Simulation summary

a-InGaZnO4 (low density, 5.24 g/cc), Ga atom (neighbours O at 1.79, 1.82 and 1.82 Å; nearest metal Ga at 3.27 Å; 1.83 Å from the defect) at an O vacancy (charge +1; the missing O was bonded to 2 Ga and 1 Zn; nearest metals Ga at 1.7 Å, Ga at 1.8 Å, Zn at 3.3 Å, Ga at 3.9 Å and In at 3.9 Å) by LAK on r2SCAN geometries (remark: a learned potential made the glass; this form is never the stable one in HSE06) -> s-projected atomic spin population (PAW sphere) 0.015 electrons, l = 1 projected spin population in the atom's PAW augmentation sphere 0.029 electrons, l = 2 spin population in the atom's PAW augmentation sphere 0.011 electrons
amorphous 1:4:1 indium-gallium-zinc oxide, Ga atom (bonded to 4 O; 2.81 Å from the defect) at an O vacancy holding two H (charge +2; as one H on metal and a hydroxyl; the missing O was bonded to 3 Ga; nearest metals Ga at 1.8 Å, Ga at 2.4 Å, Ga at 2.8 Å, Ga at 2.9 Å and Ga at 3.1 Å) by r²SCAN (remark: such values missed their lab check; a learned potential made the glass) -> NQCC C_Q for Ga-71 18.8 MHz, asymmetry parameter of the nuclear quadrupole interaction 0.77